| crystal | space group | method | remark | mixing energy relative to MnFeGa$_2$F$_{10}$ and MnFeAl$_2$F$_{10}$ in the C2/m structure [meV atom⁻¹] |
|---|---|---|---|---|
| MnFeAlGaF10 | Cm | DFT-HSE06 | doubtful: it includes the strain energy of another functional's geometry | 3.506 |